hexagonal CsMo3S3 (space group #176), antimony-on-molybdenum substitution, substitution level 1/12
functional: PBEsol
unit-cell parameter a: 9.265 angstrom
c: 4.488 angstrom
average bond length at the dopant site (10 nearest neighbors): 2.822 angstrom
relative change in mean atomic volume: 2.725 %